Calculated properties

Q: What does PBEsol on r²SCAN geometries give for interstitial rhodium diffusion in wolfram (space group Pm-3n) (remark: not checked against measurements)?
A: The transition-state solution energy of Rh, highest saddle, vs. elemental bulk Rh is 7.02 eV.

Q: What does RPBE//r²SCAN+rVV10 give for the reaction O-Si(OEt)3* + N2H4 → O-Si(OEt)2(NHNH2)* + EtOH (co-reactant's ligand exchange; following O-H* + Si(OEt)4 → O-Si(OEt)3* + EtOH; the grafted Si is bonded to one O of the surface) on α-cristobalite SiO2(101) surface with 4.9 single silanol groups/nm² (1.63 nm² cell) (remark: not checked against measurements)?
A: The pre-reaction adsorption energy (negative = energetically favorable) is -0.27 eV, the energy of the separated products relative to the separated reactants is 0.22 eV, the overall reaction energy at the most favourable site found (isolated reactants → isolated products) is 0.31 eV, the relative energy of the adsorbed product state before desorption (separated reactants = 0) is 0.35 eV and the desorption energy of the gas-phase product is -0.13 eV.

Q: What does r²SCAN+rVV10 give for the band of the wag of BH2 bonded to two Ge (one mode per cell) at the reacting site after the step B2H6(g) → BH3* + BH3(g) (at two bonded surface atoms (bare Ge and bare Ge)) on Si(110) slab with H atoms on the remaining surface sites (1.3 nm² cell) (remark: the product may have lower forms)?
A: The harmonic vibrational wavenumber ν̃ is 714 cm^-1 and the ω_harm (D in place of H) is 536 cm^-1.

Q: What does RPBE give for Ti substituting for Sc at the coincidence interface of Al3Sc(111) with Ti-terminated TiN(111) (one solute atom per 0.87 nm², matched at 1:4 surface cells, rotated by 0°, TiN strained by -3.4% and -3.4%) (remark: the same calculation in r2SCAN missed its lab check; an idealized interface, with no sites tried inside the TiN; the conductor would break within itself first)?
A: The free-surface minus interface segregation energy per solute atom (Rice-Wang, negative = embrittling), with the solute on the TiN fracture surface is 3.04 eV.

Task: estimate the rev-vdW-DF2 result for the band of the antisymmetric Hf-O stretch of O bonded to three Hf and Ti (mixed with the Hf-O stretch of O bonded to Hf and Ti; Ti-O stretch of O bonded to three Hf and Ti; one mode per cell) at the reacting site after the step O-H* + TiCl4 → O-TiCl3* + HCl on hydroxylated m-HfO2(-111) surface (OH coverage: 2.3 nm⁻² terminal, 2.3 nm⁻² bridging) (1.3 nm² cell) (remark: not checked against measurements; the product may have lower forms; less sure, as it couples to atoms that were held).
Answer: integrated IR absorption intensity per cell, polarised along the surface normal 0.2 km/mol

Task: estimate the r²SCAN-D4//ωB97X-D3(BJ) result for the gas-phase dissociative electron attachment e⁻ + W(vtms)(CO)4 → W(vtms)(CO)3⁻ (rearranged) + CO (vtms: vinyltrimethylsilane) (remark: not checked against measurements).
Answer: thermochemical threshold Eth(0 K) 0.07 eV

Task: estimate the DFT-PBEsol result for Ge-substituted Pca2₁ Hf0.75Zr0.25O2, 6.25% of cation sites (stress-free, one quasi-random Hf23Zr7Ge2O64 cell, lowest unconstrained path found for polarization reversal in 32 formula units) (remark: not checked against measurements).
Answer: switching barrier Eb 30.6 meV per formula unit

Q: What does DFT-r2SCAN give for an O atom (bonded to 3 Ga; 2.81 Å from the defect) at interstitial H (charge -1; as a hydroxyl; nearest metals Ga at 2.3 Å, Ga at 2.6 Å, Ga at 2.7 Å, Zn at 3.0 Å and Ga at 3.2 Å) in amorphous oxide of Ga and Zn in the atomic ratio 5:1 (remark: such values missed their lab check; a learned potential made the glass; metals trap two of the electrons; includes a lasting rearrangement of the glass)?
A: The ¹⁷O quadrupolar coupling constant C_Q is 6.02 MHz and the electric-field-gradient (EFG) asymmetry η is 0.18.

Q: What does DFT-r2SCAN give for P-4m2 GaAlAs2 with 3.4×10²⁰ C atoms/cm³ occupying 1.56% of the As positions (ordered alloy, periodic array of neutral dopants, at the undoped r2SCAN lattice, no spin-orbit coupling) (remark: not checked against measurements)?
A: The E_VBM − EF (pristine host, rigid bands, equal hole concentration) is 0.122 eV and the electronic density of states at EF from the undoped band structure, held rigid with the same number of valence band holes is 4.7e+21 per eV per cm³.

Q: What does PBEsol ΔSCF on r²SCAN+rVV10 geometries give for a Cl atom (bonded to Mo; Cl-Mo 2.31 Å) of intact adsorbed MoO2Cl2 on AlN(10-10) with one NH2 adsorbed at each top-layer Al site and one H at each top-layer N site (coverage 1.08 per nm²) (remark: its lab check passed, but had no case like this)?
A: The Cl 2p3/2 binding energy (referenced to the vacuum level of the adsorbate-free surface, calibrated to one measured line) is 202.68 eV.

Q: What does DFT-HSE06 give for a N_O center in rutile tin(IV) oxide (space group P42/mnm) (net spin 1 μB at charge +4 and 2 μB at charge +3, in a metastable form at charge +3) (remark: it has rearranged away from the named sites; the same atoms are lower as another defect; one charge is never the lowest (negative U))?
A: The ΔQ (+4/+3) is 2.72 amu^½ Å and the maximum displacement of any atom between the q = +4 and q = +3 geometries is 0.15 Å.

Q: What does HSE06-D3(BJ)//r²SCAN+rVV10 give for the etch step (*F)(*PF)GaF2 → the surface without it + GaF3(g) (GaF3 leaving; once the site has reacted with 3 F2) on clean GaP(110) (1.25 nm² cell) (remark: not checked against measurements; it's only for a move to another site; the saddle may be that of another motion)?
A: The activation energy is 0.57 eV, the reverse reaction barrier with the products still adsorbed is 0.61 eV and the overall activation barrier including product desorption (maximum energy increase from any state to a subsequent one) is 1.91 eV.

Task: estimate the r²SCAN+rVV10 result for the reaction O-H* + SiH2Cl2 → O-SiH2Cl* + HCl (first ligand exchange) on m-ZrO2(-111) surface hydroxylated with 4.5 bridge-bonded OH per nm² (1.33 nm² cell).
Answer: zero-point vibrational contribution to ΔE_ads in the pre-reaction state 0.07 eV and zero-point vibrational energy (ZPVE) correction to the reaction energy between separated reactants and separated products -0.10 eV

Task: estimate the HSE06-D3(BJ)//r²SCAN+rVV10 result for the etch step *In + *AsH2 + HBr(g) → *In-Br + AsH3(g) (HBr turning AsH2 into AsH3; once the site has reacted with 2 HBr) on bare InAs(110) (1.57 nm² cell) (remark: not checked against measurements).
Answer: energy of adsorption before reaction (negative = favourable) -0.62 eV, energy of the separated products relative to the separated reactants -0.47 eV, ΔE_rxn (separated reactants → separated products, best site found) -0.78 eV and relative energy of the adsorbed product state (separated reactants = 0) -0.54 eV

Task: estimate the DFT-r2SCAN result for one O atom captured by the Ti monovacancy in titanium tantalum nitride TiTaN2 (space group I41/amd) (O next to 1 Ti and 2 Ta and 3 N, including the vacancy's formation, O taken from O2 gas, removed Ti referred to the pure element) (remark: not checked against measurements; the real crystal is probably full of vacancies, unlike this ideal one).
Answer: solution energy without ZPE correction 0.91 eV and solution energy E_sol including zero-point energy 0.98 eV

Task: estimate the HSE06 on r²SCAN geometries result for a Ga atom (bonded to 4 O; to 5 O without the defect; 4.00 Å from the defect) at an O vacancy (charge 0; the missing O was bonded to 2 In and 1 Ga; nearest metals In at 1.7 Å, In at 1.9 Å, Ga at 2.0 Å, In at 3.6 Å and In at 3.8 Å) in amorphous In-Ga oxide (In:Ga = 2:1) (remark: such values missed their lab check; a learned potential made the glass).
Answer: ⁷¹Ga QCC (C_Q) 23.0 MHz